Calculated properties

At the mBJ level, ordered Mg₀.₅Cd₀.₅Se₀.₅S₀.₅ (I4₁md) (remark: doubtful) shows a CBM effective mass of 0.32 mₑ.
At the r²SCAN+D3(BJ) level, ordered Al₂S₂Te₀.₅Se₀.₅ (Cm) shows a CBM effective mass of 0.70 mₑ.
According to DFT (r2SCAN), lithium niobium fluoride (LiNbF₆) (C2/m) (remark: doubtful) has a CBM effective mass of 7.81 mₑ.
At the HISS level, SnSi4C5 (Imm2) shows a CBM effective mass of 0.29 mₑ.
According to BLYP, cesium lead zinc telluride (Cs₂PbZn₂Te₄) (C2/m) (remark: doubtful) has a CBM effective mass of 0.34 mₑ.
According to r²SCAN+D4, Rb2AuAgTe2 (C2/m) has a CBM effective mass of 0.38 mₑ.
At the HISS+SOC level, Zn5CdS2Se4 (P1) shows a CBM effective mass of 0.16 mₑ.
According to DFT (r2SCAN), intermetallic SrTiIrIn (F4̄3m) has a CBM effective mass of 1.19 mₑ.
According to WC, HfSn₂GeO₈ (Cmmm) has a CBM effective mass of 0.26 mₑ.
At the r²SCAN+D4 level, Li₂CdCl₂Br₂ (Cmmm) shows a CBM effective mass of 0.35 mₑ.
At the hybrid DFT (HSE06) level, Al3GaSe6 (Cm) (remark: doubtful) shows a CBM effective mass of 0.41 mₑ.
At the DFT (r2SCAN) level, CsKTeBr₄I₂ (I4̄m2) shows a CBM effective mass of 0.38 mₑ.
At the PBEsol+U level, copper cadmium gallium sulfide (CuCd₂GaS₄) (I4̄) shows a CBM effective mass of 0.13 mₑ.
According to DFT-PBEsol, ordered GaSi₀.₂₅Ge₀.₇₅P (Cm) (remark: doubtful) has a CBM effective mass of 0.19 mₑ.
According to rVV10, Ge2LaNbO6 (R3) has a CBM effective mass of 2.07 mₑ.
At the DFT-PBEsol level, Tl₂MoO₂S₂ (C2/c) shows a CBM effective mass of 1.45 mₑ.